Simulation summary

When the LuTeH (11-20) surface in No. 187 (film 5.8 angstroms in thickness) is calculated with r2SCAN+D3(BJ)-ATM+SOC, the electron affinity (EA) is 3.38 eV.

We ran DFT (r2SCAN) on the AuAlS2 (010) surface in No. 13 (film 3.5 angstroms in thickness) and found that its electron affinity (EA) is 3.38 eV.

When the (11-20) surface of BaSrCl4 in R-3m (10.0 Å film) is calculated with hybrid DFT (HSE06), the electron affinity (EA) is 1.20 eV.

We ran r2SCAN+D3(BJ) on a freestanding sheet of CaMgSbI in No. 166 (2 monolayers) and found that its electron affinity (EA) is 3.57 eV.

We ran LDA+U on a freestanding sheet of CdI2-type cobalt(II) bromide (1 layer thick) and found that its electron affinity (EA) is 4.83 eV.

We ran DFT (LDA) on the (100) surface of TlGaSe2 in I4/mcm (11.9 Å film) and found that its electron affinity (EA) is 5.33 eV.

We ran HSE06@PBE on the Sr2PdO3 (001) surface in No. 71 (film 12.7 angstroms in thickness) and found that its electron affinity (EA) is 2.06 eV.

When the Na2CrF4 (010) surface in No. 14 (film 9.4 angstroms in thickness) is calculated with r2SCAN+rVV10, the electron affinity (EA) is 1.09 eV.